| crystal | system | method | remark | result |
|---|---|---|---|---|
| tetragonal germanium dioxide | Co(Ge), charge -2, spin 3/2, about D2h symmetry, nucleus: Co with 6 O at 2.01 Å, part of the defect and with the most spin | r2SCAN on HSE06 geometries | transition-metal guests' couplings missed their lab check; the orbital term is left out, and may be large; in a test radical the isotropic part was over 25% off the all-electron value | A_iso(⁵⁹Co) -150 MHz; anisotropic ⁵⁹Co hyperfine parameter b (A∥ = a + 2b) -30.7 MHz |
| aqueous [WO(H3SiO4)(OH)2(H2O)2] | distorted octahedral, doublet, ligand bound by 1 O, protonated at O ×3; ligand, in any protonation state: silicate | B3LYP-D4/C-PCM with no outer waters | - | W-O(ligand) coordination bond length 2.024 Å; length of the terminal W–oxo bond 1.724 Å; shortest bond distance r(W–OH) 1.953 Å; d_max(W–OH) 1.971 Å; length of the shortest W–OH₂ bond 2.177 Å; longest W–water bond distance 2.406 Å |